Calculated properties

Within DFT-r2SCAN, La2Pd2Al (Immm) is found to have an absorption cross section per particle volume (C_abs/V) for a small sphere immersed in water, 400 to 700 nm of 22 μm²/μm³ and an absorption cross section per particle volume (C_abs/V) for a small sphere immersed in water, 700 to 1350 nm of 5.1 μm²/μm³.
Within r2SCAN+rVV10, Po2Se3 (C2/m) is found to have an absorption cross section per particle volume (C_abs/V) for a small sphere immersed in water, 400 to 700 nm of 8.6 μm²/μm³ and an absorption cross section per particle volume (C_abs/V) for a small sphere immersed in water, 700 to 1350 nm of 3.0 μm²/μm³.
Within DFT-r2SCAN, Zr6Rh5Ir (Immm) is found to have an absorption cross section per particle volume (C_abs/V) for a small sphere immersed in water, 400 to 700 nm of 18 μm²/μm³ and an absorption cross section per particle volume (C_abs/V) for a small sphere immersed in water, 700 to 1350 nm of 5.7 μm²/μm³.
Ti2VAg (P4/mmm) was studied in DFT-r2SCAN, where its absorption cross section per particle volume (C_abs/V) for a small sphere immersed in water, 400 to 700 nm equals 12 μm²/μm³ and its absorption cross section per particle volume (C_abs/V) for a small sphere immersed in water, 700 to 1350 nm equals 4.9 μm²/μm³.
Within DFT-r2SCAN, Pd2Pt3Cu2 (C2/m) is found to have an absorption cross section per particle volume (C_abs/V) for a small sphere immersed in water, 400 to 700 nm of 15 μm²/μm³ and an absorption cross section per particle volume (C_abs/V) for a small sphere immersed in water, 700 to 1350 nm of 3.1 μm²/μm³.
Within DFT-r2SCAN, Mg2Rh5B3 (P4/mbm) is found to have an absorption cross section per particle volume (C_abs/V) for a small sphere immersed in water, 400 to 700 nm of 16 μm²/μm³ and an absorption cross section per particle volume (C_abs/V) for a small sphere immersed in water, 700 to 1350 nm of 7.6 μm²/μm³.
Within DFT-r2SCAN, CaAuGa5 (P4/mmm) is found to have an absorption cross section per particle volume (C_abs/V) for a small sphere immersed in water, 400 to 700 nm of 13 μm²/μm³ and an absorption cross section per particle volume (C_abs/V) for a small sphere immersed in water, 700 to 1350 nm of 3.3 μm²/μm³.
LiRhCu6 (P-6m2) was studied in DFT-r2SCAN, where its absorption cross section per particle volume (C_abs/V) for a small sphere immersed in water, 400 to 700 nm equals 16 μm²/μm³ and its absorption cross section per particle volume (C_abs/V) for a small sphere immersed in water, 700 to 1350 nm equals 4.6 μm²/μm³.
Within r2SCAN+rVV10, La3BiNTe (P21/m) is found to have an absorption cross section per particle volume (C_abs/V) for a small sphere immersed in water, 400 to 700 nm of 11 μm²/μm³ and an absorption cross section per particle volume (C_abs/V) for a small sphere immersed in water, 700 to 1350 nm of 6.2 μm²/μm³.
Within DFT-r2SCAN, Zr3Cu2Al4 (C2/m) is found to have an absorption cross section per particle volume (C_abs/V) for a small sphere immersed in water, 400 to 700 nm of 15 μm²/μm³ and an absorption cross section per particle volume (C_abs/V) for a small sphere immersed in water, 700 to 1350 nm of 5.9 μm²/μm³.
Within DFT-r2SCAN, YRhPd2B (P4/mmm) is found to have an absorption cross section per particle volume (C_abs/V) for a small sphere immersed in water, 400 to 700 nm of 14 μm²/μm³ and an absorption cross section per particle volume (C_abs/V) for a small sphere immersed in water, 700 to 1350 nm of 5.9 μm²/μm³.
DyMgAg (P-62m) was studied in DFT-r2SCAN, where its absorption cross section per particle volume (C_abs/V) for a small sphere immersed in water, 400 to 700 nm equals 24 μm²/μm³ and its absorption cross section per particle volume (C_abs/V) for a small sphere immersed in water, 700 to 1350 nm equals 5.4 μm²/μm³.
Mg2Hf2Zr (I4/mmm) was studied in DFT-r2SCAN, where its absorption cross section per particle volume (C_abs/V) for a small sphere immersed in water, 400 to 700 nm equals 15 μm²/μm³ and its absorption cross section per particle volume (C_abs/V) for a small sphere immersed in water, 700 to 1350 nm equals 3.9 μm²/μm³.
Zr7Ru3 (P63mc) was studied in DFT-r2SCAN, where its absorption cross section per particle volume (C_abs/V) for a small sphere immersed in water, 400 to 700 nm equals 11 μm²/μm³ and its absorption cross section per particle volume (C_abs/V) for a small sphere immersed in water, 700 to 1350 nm equals 4.0 μm²/μm³.
V2PtGe (P4/mmm) was studied in DFT-r2SCAN, where its absorption cross section per particle volume (C_abs/V) for a small sphere immersed in water, 400 to 700 nm equals 13 μm²/μm³ and its absorption cross section per particle volume (C_abs/V) for a small sphere immersed in water, 700 to 1350 nm equals 4.8 μm²/μm³.
Within DFT-r2SCAN, Y2CuAl8 (P4/mmm) is found to have an absorption cross section per particle volume (C_abs/V) for a small sphere immersed in water, 400 to 700 nm of 9.4 μm²/μm³ and an absorption cross section per particle volume (C_abs/V) for a small sphere immersed in water, 700 to 1350 nm of 5.5 μm²/μm³.
Within DFT-r2SCAN, Zr3InC2 MAX phase is found to have an absorption cross section per particle volume (C_abs/V) for a small sphere immersed in water, 400 to 700 nm of 15 μm²/μm³ and an absorption cross section per particle volume (C_abs/V) for a small sphere immersed in water, 700 to 1350 nm of 6.3 μm²/μm³.
Within DFT-r2SCAN, BaNiGa (P213) is found to have an absorption cross section per particle volume (C_abs/V) for a small sphere immersed in water, 400 to 700 nm of 21 μm²/μm³ and an absorption cross section per particle volume (C_abs/V) for a small sphere immersed in water, 700 to 1350 nm of 5.5 μm²/μm³.
Sc6AlP2Se3 (C2/m) was studied in DFT-r2SCAN, where its absorption cross section per particle volume (C_abs/V) for a small sphere immersed in water, 400 to 700 nm equals 19 μm²/μm³ and its absorption cross section per particle volume (C_abs/V) for a small sphere immersed in water, 700 to 1350 nm equals 9.1 μm²/μm³.
Within DFT-r2SCAN, Sc2ZrNiIr2Al3 (Amm2) is found to have an absorption cross section per particle volume (C_abs/V) for a small sphere immersed in water, 400 to 700 nm of 14 μm²/μm³ and an absorption cross section per particle volume (C_abs/V) for a small sphere immersed in water, 700 to 1350 nm of 5.5 μm²/μm³.
Within DFT-r2SCAN, Ba3Mg2Au4Ga2 (P-3m1) is found to have an absorption cross section per particle volume (C_abs/V) for a small sphere immersed in water, 400 to 700 nm of 35 μm²/μm³ and an absorption cross section per particle volume (C_abs/V) for a small sphere immersed in water, 700 to 1350 nm of 6.0 μm²/μm³.
Within DFT-r2SCAN, Sc6CO3N2 (C2/m) is found to have an absorption cross section per particle volume (C_abs/V) for a small sphere immersed in water, 400 to 700 nm of 11 μm²/μm³ and an absorption cross section per particle volume (C_abs/V) for a small sphere immersed in water, 700 to 1350 nm of 36 μm²/μm³.
Within DFT-r2SCAN, B2 YZn (Pm-3m) is found to have an absorption cross section per particle volume (C_abs/V) for a small sphere immersed in water, 400 to 700 nm of 16 μm²/μm³ and an absorption cross section per particle volume (C_abs/V) for a small sphere immersed in water, 700 to 1350 nm of 6.6 μm²/μm³.
LuAuSi (P-6m2) was studied in DFT-r2SCAN, where its absorption cross section per particle volume (C_abs/V) for a small sphere immersed in water, 400 to 700 nm equals 13 μm²/μm³ and its absorption cross section per particle volume (C_abs/V) for a small sphere immersed in water, 700 to 1350 nm equals 2.7 μm²/μm³.
Within DFT-r2SCAN, AgGa4Al3 (C2/m) is found to have an absorption cross section per particle volume (C_abs/V) for a small sphere immersed in water, 400 to 700 nm of 4.1 μm²/μm³ and an absorption cross section per particle volume (C_abs/V) for a small sphere immersed in water, 700 to 1350 nm of 1.1 μm²/μm³.
Zr2TaAl (P4/mmm) was studied in DFT-r2SCAN, where its absorption cross section per particle volume (C_abs/V) for a small sphere immersed in water, 400 to 700 nm equals 12 μm²/μm³ and its absorption cross section per particle volume (C_abs/V) for a small sphere immersed in water, 700 to 1350 nm equals 5.7 μm²/μm³.
Within DFT-r2SCAN, ZrCoNiSn (F-43m) is found to have an absorption cross section per particle volume (C_abs/V) for a small sphere immersed in water, 400 to 700 nm of 11 μm²/μm³ and an absorption cross section per particle volume (C_abs/V) for a small sphere immersed in water, 700 to 1350 nm of 5.9 μm²/μm³.
Within DFT-r2SCAN, Pd3ZnIn2 (P4/mmm) is found to have an absorption cross section per particle volume (C_abs/V) for a small sphere immersed in water, 400 to 700 nm of 33 μm²/μm³ and an absorption cross section per particle volume (C_abs/V) for a small sphere immersed in water, 700 to 1350 nm of 1.9 μm²/μm³.
Cu15Zn4Si (P4/mmm) was studied in DFT-r2SCAN, where its absorption cross section per particle volume (C_abs/V) for a small sphere immersed in water, 400 to 700 nm equals 27 μm²/μm³ and its absorption cross section per particle volume (C_abs/V) for a small sphere immersed in water, 700 to 1350 nm equals 1.1 μm²/μm³.
Within DFT-r2SCAN, Er4Co3Ga16 (P4/mmm) is found to have an absorption cross section per particle volume (C_abs/V) for a small sphere immersed in water, 400 to 700 nm of 9.4 μm²/μm³ and an absorption cross section per particle volume (C_abs/V) for a small sphere immersed in water, 700 to 1350 nm of 3.2 μm²/μm³.
Within DFT-r2SCAN, ZrV5Mo6 (Immm) is found to have an absorption cross section per particle volume (C_abs/V) for a small sphere immersed in water, 400 to 700 nm of 10 μm²/μm³ and an absorption cross section per particle volume (C_abs/V) for a small sphere immersed in water, 700 to 1350 nm of 3.9 μm²/μm³.
Ba2YSnO6 (Fm-3m) was studied in DFT-r2SCAN, where its absorption cross section per particle volume (C_abs/V) for a small sphere immersed in water, 400 to 700 nm equals 0.94 μm²/μm³ and its absorption cross section per particle volume (C_abs/V) for a small sphere immersed in water, 700 to 1350 nm equals 4.1 μm²/μm³.